DFT-LDA run on Ga5AlP4As2 [P3m1, trigonal], -2% uniaxial strain along [11-20] finished: theoretical minimum direct band gap = 0.806 eV